At the hybrid DFT (HSE06) level, a Ga atom (bonded to 3 N at 1.91 Å; 2.1 Å from the defect's centre; 5.8 Å into the Al0.25Ga0.75N from the interface at the metal face (0001) of Al0.25Ga0.75N) at an N vacancy (charge +2; spin moment 1 μB; 5.8 Å into the Al0.25Ga0.75N from the interface at the N face (000-1) of Al0.25Ga0.75N) in a stack of Si3N4/Al0.25Ga0.75N stack with interfaces on the polar Al0.25Ga0.75N faces (remark: one small model of the interface) shows an intrinsic-atomic-orbital (IAO) charge of Ga (ground state) of 0.74 e.